DFT results

With r2SCAN+rVV10, we obtain for GeSb2Se6 (space group Cm, No. 8) a formation energy of -0.22 eV/atom. Calculations on ZrNbMoS5 (space group P1) with r2SCAN+rVV10 yield a formation energy of -1.36 eV/atom. Calculations on Rb2HfIrO6 (space group Fm-3m) with r2SCAN yield a formation energy of -1.99 eV/atom. Calculations on ZrReN2 (space group Pnma) with PBEsol yield a formation energy of -0.91 eV/atom. Experiment gives LiReO4 (phase not stated) a formation enthalpy of -1060.4 kJ/mol (298.15 K). Calculations on LiReO4 (space group C2221, No. 20) with r2SCAN yield a formation energy of -1.98 eV/atom. With PBEsol, we obtain for Lu3GaC (space group Pm-3m, No. 221) a formation energy of -0.55 eV/atom. Calculations on SrScO (space group P-1, No. 2) with r2SCAN yield a formation energy of -2.09 eV/atom. With r2SCAN+rVV10, we obtain for PdTe4 (space group C2/c, No. 15) a formation energy of -0.05 eV/atom. Calculations on GeMo2N4 (space group Pnnm) with r2SCAN yield a formation energy of -0.33 eV/atom. With r2SCAN+rVV10, we obtain for HgGe2Bi2 (space group P21/m, No. 11) a formation energy of 0.05 eV/atom. Calculations on FeSiP3O11 (space group R-3c, No. 167) with r2SCAN+U yield a formation energy of -2.47 eV/atom. Calculations on Si2Bi2Se (space group Cm, No. 8) with r2SCAN+rVV10 yield a formation energy of -0.07 eV/atom.